First-principles data

RhAu (space group No. 187)
functional: r2SCAN
remark: without LO-TO splitting
ω_max(Γ): 189 1/cm

InGaTe (space group P3m1), +2% uniaxial strain along [0001], other dimensions held
functional: PBEsol
computed VBM–CBM gap: 0.00 eV

CuHf2ZrN (space group No. 123)
functional: HSE06
frequency of the lowest Γ-point optical mode (negative values denote imaginary frequencies): 93.93 1/cm

YScO3 (space group R3c)
functional: PET-MAD-S 1.6 (machine-learned potential)
mean atomic volume: 12.8 A^3/atom

ZnLiCsF6 (space group No. 149), +1.5% shear, axes [11-20] and [1-100]
functional: HSE06
remark: doubtful
computed VBM–CBM gap: 0.48 eV

PtPdTi2Ge2 (space group No. 115)
functional: r2SCAN+SOC
energy of mixing ΔE_mix (reference states: TiPtGe and TiPdGe, both in space group F-43m): 1.402 meV per atom

GeSi7 (space group No. 25), uniaxial strain ε = +3% along [001]
functional: Tersoff (force field)
E_strain: 5.389 meV per atom
uniaxial tensile stress (negative in compression): 2.879 GPa

RuCa4 (space group No. 221)
functional: HSE06
computed VBM–CBM gap: 0.00 eV